compound & system & theory & remark & Zn 2p3/2 binding energy (referenced to the vacuum level of the adsorbate-free surface, calibrated to one measured line) [eV] \\
\hline
bare (10$\bar{1}$0) facet of hexagonal wurtzite ZnO & surface Zn atom (bonded to 3 O, and to Cl of the adsorbate; level with the adsorbate-free surface's top heavy atom; one of 3 alike) beside the adsorbed product of the step SiCl3* → SiCl2* + Cl* (earlier: Si2Cl6 dissociates at its bond to SiCl3; SiCl3 = trichlorosilyl), coverage 0.75 per nm² & r²SCAN ΔSCF on r²SCAN+rVV10 geometries & its lab check passed, but had no case like this; its calibration, in a metal, may not carry over; the product may have lower forms & 1026.36 \\